We ran DFT (PBEsol) on MnP-type NiSi with W substituted on Ni sites at the (011) twin boundary (solute coverage of one atom per 0.66 nm²) (remark: not checked against measurements) and found that its solute binding energy at the most stable site relative to a substitutional site in bulk NiSi, negative if bound is -0.15 eV.